Computed values

[r²SCAN+rVV10] monoclinic NbP2Se7 [No. 12]: computed Eg = 1.28 eV
[HSE06] tetragonal LiBC2O6 [No. 122]: computed Eg = 7.04 eV
[r2SCAN] tetragonal MgS [No. 140]: computed Eg = 3.48 eV
[HSE06] monoclinic SiO2 [No. 12]: computed Eg = 8.34 eV; vs experimental value: SiO2 (amorphous, fused silica): band gap = 8.7 eV